{"compound": "pristine RuAl (110) facet", "system": "surface Ru atom (bonded to 6 Al and 4 Ru, and to 2 C of the adsorbate; 0.2 Å above the adsorbate-free surface's top heavy atom) beside intact adsorbed NiCp2, surface coverage 1.00 nm⁻²", "method": "r²SCAN ΔSCF on r²SCAN+rVV10 geometries", "remark": "its lab check passed, but had no case like this; partly dissociated, with a bond stretched by over 18%", "core-level Ru 3d5/2 binding-energy shift (relative to the substrate's own line) [eV]": 0.28, "initial-state part of the Ru 3d5/2 shift (relative to the substrate's own line) [eV]": 0.37, "final-state (screening) part of the Ru 3d5/2 shift (relative to the substrate's own line) [eV]": -0.09}